ordered Hf0.5Ti0.5N [P-3m1], carbon-on-nitrogen substitution (CN), 25% C substitution by GGA-PBE => DOS near E_F (about ±0.4 eV) 0.330 states/eV per atom
tantalum titanium carbide (Ta3TiC4) [Cmmm], neutral vacant tantalum site (VTa) (site 1 of 2), 32 atoms per supercell by GGA-PBEsol => DOS near E_F (about ±0.4 eV) 0.245 states/eV per atom
AlGaNAs [P3m1], neutral hydrogen interstitial defect (H_i), 36 atoms per supercell by GGA-PBE => DOS near E_F (about ±0.4 eV) 0.153 states/eV per atom
Al-Cu compound AlCu [R-3m], gallium-on-aluminum substitution (GaAl), 1 of 16 replaced by GGA-PBEsol => DOS near E_F (about ±0.4 eV) 0.316 states/eV per atom